DFT results

KSb3O4Cl2 (space group Amm2, no. 38) | HSE06 | calculated E_gap: 2.98 eV
ordered Cu3Ga0.25Al0.75 (space group P4/mmm, no. 123) | r2SCAN | resistivity–mean free path product along the worst axis: 7.83 ×10⁻¹⁶ Ω m²
TiZn3 (space group P63/mmc, no. 194) | r2SCAN | average Bader charge of Ti: 1.25 e | average Bader charge of Zn: -0.42 e
Ba2S3 (space group Cm) | r²SCAN+rVV10 | electron mass 3° off the [101] direction: 0.27 mₑ | electron mass 15° off the [10−1] direction: 1.4 mₑ
Cu2TiV3(PO4)6 (space group P1, no. 1) | r²SCAN+U | average volume of copper atoms by Bader partitioning: 11.9 Å^3 | average volume of titanium atoms by Bader partitioning: 6.8 Å^3 | average volume of vanadium atoms by Bader partitioning: 7.1 Å^3 | average volume of phosphorus atoms by Bader partitioning: 2.8 Å^3 | average volume of oxygen atoms by Bader partitioning: 15.0 Å^3
BaY2Si2S8 (space group Cc, no. 9) | r2SCAN | calculated change in the smallest direct energy gap per unit volumetric strain: -0.10 eV | incompressibility K: 43.7 GPa
BaAgMnCl6 (space group P-31c, no. 163) | r²SCAN+U+rVV10 | average volume of silver atoms by Bader partitioning: 18.4 Å^3 | average volume of barium atoms by Bader partitioning: 27.8 Å^3 | average volume of manganese atoms by Bader partitioning: 10.3 Å^3 | average volume of chlorine atoms by Bader partitioning: 29.1 Å^3
Ba2Zn2I (space group R-3m) | r²SCAN+rVV10 | modulus of the zinc nuclear quadrupole coupling e²Qq/h: 18.1 MHz | highest-frequency Zn NQR line: 5.44 MHz | principal component of the electric field gradient at the iodine site: 2.82 ×10²¹ V/m² | EFG asymmetry (I): 0.00 | modulus of the iodine nuclear quadrupole coupling e²Qq/h: 46.9 MHz | highest-frequency I NQR line: 14.1 MHz
Sr5W3O14 (space group Cc, no. 9) | r2SCAN | average Bader charge of Sr: 1.64 e | average Bader charge of W: 3.15 e | average Bader charge of O: -1.26 e
Na2LiIrH6 (space group P-3m1, no. 164) | r²SCAN shifted to the HSE06 gap | refractive index n (λ → ∞): 1.76 | optical dielectric constant: 3.09 | 589 nm refractive index: 1.79 | long-wavelength birefringence: 0.044 | 589 nm birefringence: 0.049 | Abbe's number: 30
WO2F2 (space group Cmcm) | r²SCAN+rVV10 | conduction-band mass along the layers: 0.79 mₑ | m*_DOS (electrons): 5.3 mₑ | effective DOS Nc (T = 300 K): 3.1e+20 cm^-3 | energy difference between the first and second conduction bands: 0.00 eV | hole eff. mass: 1.7 mₑ | hole eff. mass (in-plane): 1.1 mₑ
WMo3 (space group P4/mmm) | r2SCAN | shear modulus: 135 GPa | tensile modulus: 349 GPa | Poisson's ratio (μ): 0.30 | volumetric mass density: 12.5 g/cc | incompressibility K: 285 GPa | universal anisotropy index (5G_V/GR + KV/KR − 6): 0.18
Pd4AgGa (space group Cmmm, no. 65) | r2SCAN | Ga 4p orbital occupancy per atom: 2.0 | EF-referenced center of mass of the occupied Ga 4p partial DOS: -3.92 eV
K6CoF8 (space group R-3m, no. 166) | HSE06 | largest sphere-integrated Co moment magnitude: 2.68 μ_B
BaSrInWO6 (space group C2/c, no. 15) | r²SCAN+U | energy separation to the next valence band of the same spin: 2.19 eV
CoIrTe4 (space group P2/m, no. 10) | r²SCAN+rVV10 | interband contribution to ε2 at 3 eV: 11 | interband contribution to ε2 at 5 eV: 8.0
CsNp(PO4)2 (space group P-3, no. 147) | r²SCAN+U | average volume of cesium atoms by Bader partitioning: 38.0 Å^3 | average volume of neptunium atoms by Bader partitioning: 15.2 Å^3 | average volume of phosphorus atoms by Bader partitioning: 3.0 Å^3 | average volume of oxygen atoms by Bader partitioning: 17.6 Å^3
C9H14O5 (space group P21) | r²SCAN+rVV10 | mh* along b: 1.2 mₑ
Tl2MnCl5 (space group Cm) | HSE06 | calculated min. direct gap: 2.25 eV | calculated Eg (with SOC): 1.91 eV
TaMoO4 (space group Cmmm, no. 65) | r²SCAN+U | modulus of the molybdenum nuclear quadrupole coupling e²Qq/h: 2.60 MHz | highest-frequency Mo NQR line: 0.778 MHz
CaPd7Bi2 (space group I4/mmm, no. 139) | r2SCAN | plasma frequency: 4.00 eV | RMS Fermi velocity: 7.23 ×10⁵ m/s | interconnect figure of merit ρλ: 23.5 ×10⁻¹⁶ Ω m² | smallest principal plasma frequency: 3.86 eV | largest principal value of ωp: 4.25 eV | resistivity × MFP along the best axis: 21.8 ×10⁻¹⁶ Ω m²
Tb3Ni6Al2 (space group Im-3m, no. 229) | r2SCAN | average Bader charge of Tb: 1.28 e | average Bader charge of Ni: -1.01 e | average Bader charge of Al: 1.14 e
ZrRh4Zn2Al (space group P4/mmm, no. 123) | r2SCAN | elastic stiffness C11: 311 GPa | elastic stiffness C12: 119 GPa | elastic stiffness C13: 159 GPa | elastic stiffness C33: 286 GPa | elastic stiffness C44: 99.2 GPa | elastic stiffness C66: 87.2 GPa
CuMgRhO4 (space group Imma) | r2SCAN | B/G: 3.03 | longitudinal speed of sound: 6.70 km/s | transverse speed of sound: 3.21 km/s | Debye velocity: 3.61 km/s | characteristic Debye temperature Θ: 487 K | minimal lattice thermal conductivity (k_min): 1.5 W/m-K